Simulation summary

Within r2SCAN+rVV10, NaLi2DyI6 (space group C2) (remark: 4f moments left out) is found to have a net magnetic moment of 0.00 μB/atom. CuAl intermetallic (space group P213) was studied in DFT-r2SCAN, where its net magnetic moment equals 0.00 μB/atom. the cesium nickel oxide Cs6Ni2O7 (space group C2/m) was studied in DFT-r2SCAN, where its net magnetic moment equals 0.00 μB/atom. La3O2S2 (space group R-3m) was studied in DFT-PBE, where its net magnetic moment equals 0.00 μB/atom. NaO5PV (space group Cmme) was studied in DFT-r2SCAN, where its net magnetic moment equals 0.00 μB/atom. Within DFT-r2SCAN, the lead fluoride PbF2 (space group P-62c) is found to have a net magnetic moment of 0.00 μB/atom. Within DFT-HSE06, the lanthanum lutetium chloride La2LuCl9 (space group P321) is found to have a net magnetic moment of 0.00 μB/atom. Within DFT-PBE, the lithium aluminum silicide Li7AlSi2 (space group P21/m) is found to have a net magnetic moment of 0.00 μB/atom. the titanium niobium bromide TiNb2Br6 (space group P-1) was studied in r2SCAN+D4, where its net magnetic moment equals 0.00 μB/atom. Within r2SCAN+rVV10, Zr2Se3S (space group P-3m1) is found to have a net magnetic moment of 0.00 μB/atom. Within r2SCAN+U, BaCoGe2O6 (space group I4/m) is found to have a net magnetic moment of 0.00 μB/atom. Within DFT-r2SCAN, NbCo intermetallic (space group Pm-3m) is found to have a net magnetic moment of 0.93 μB/atom. Within r2SCAN+rVV10, the lithium gallium oxide Li3GaO3 (space group Pm-3m) is found to have a net magnetic moment of 0.00 μB/atom. the lanthanum gold germanide LaAuGe (space group I41md) was studied in DFT-r2SCAN, where its net magnetic moment equals 0.00 μB/atom. the rubidium mercury nickel chloride Rb2HgNiCl6 (space group R-3m) was studied in r2SCAN+rVV10, where its net magnetic moment equals 0.00 μB/atom. the strontium platinum zinc arsenide Sr2PtZnAs2 (space group Pmmn) was studied in DFT-PBE, where its net magnetic moment equals 0.00 μB/atom. Li3Ba2Mg intermetallic (space group P63/mmc) was studied in DFT (LDA), where its net magnetic moment equals 0.00 μB/atom. Within r2SCAN+rVV10, Na2MgSnS4 (space group I-4) is found to have a net magnetic moment of 0.00 μB/atom. Within DFT-r2SCAN, BaZn2 intermetallic (space group Imma) is found to have a net magnetic moment of 0.00 μB/atom. Within DFT-r2SCAN, NiOsAl2 intermetallic (space group I4/mmm) is found to have a net magnetic moment of 0.00 μB/atom. Within DFT-PBEsol, TaVMn intermetallic (space group Imma) (remark: the magnetic order is undecided) is found to have a net magnetic moment of 0.00 μB/atom. Within r2SCAN+U, KV2O4 (space group Immm) (remark: the magnetic order is undecided) is found to have a net magnetic moment of 0.43 μB/atom. Within DFT-PBEsol, Li2O12P4Sr (space group C2) is found to have a net magnetic moment of 0.00 μB/atom. Within DFT-HSE06, CCa2O4 (space group Pnma) is found to have a net magnetic moment of 0.00 μB/atom. Within DFT-r2SCAN, the iron vanadium oxide FeV2O6 (space group Pnnm) is found to have a net magnetic moment of 0.44 μB/atom. Within r2SCAN+U, the nickel manganese oxide Ni2Mn3O8 (space group C2/m) is found to have a net magnetic moment of 0.38 μB/atom. P2PtSi3 (space group P1) was studied in DFT-r2SCAN, where its net magnetic moment equals 0.00 μB/atom. Within r2SCAN+rVV10, AtHfN (space group Pmmn) is found to have a net magnetic moment of 0.00 μB/atom. Co4NiPt intermetallic (space group P-6) was studied in DFT-PBE, where its net magnetic moment equals 1.32 μB/atom. Within r2SCAN+rVV10, Y2GeIBr (space group P3m1) is found to have a net magnetic moment of 0.00 μB/atom. the cesium chromium sulfide CsCr3S3 (space group P63/m) was studied in DFT-r2SCAN, where its net magnetic moment equals 0.00 μB/atom. Within DFT-PBEsol, the lithium lead oxide Li4PbO4 (space group Cmcm) is found to have a net magnetic moment of 0.00 μB/atom.